GGA-PBEsol predicts that trigonal MoHf₂SiC₄ (space group P3m1) (P3m1 order with 30% unlike pairs) has an average volume per atom of 13.5 A^3/atom.